Computed values

formula	space group	functional	result
TaWS2Se2	No. 187	optB88-vdW	N(E) within ~0.2 eV of E_F 0.462 states/eV per atom
L12 PtNi3	-	PBE	N(E) within ~0.2 eV of E_F 1.634 states/eV per atom; ⟨v_F⟩ 2.509 10⁵ m/s; spin polarization near E_F -67.34 %; polycrystalline shear modulus in the Voigt-Reuss-Hill approximation 90.94 GPa; Hill-averaged Young's modulus 237.6 GPa; elastic stiffness constant C11 282.7 GPa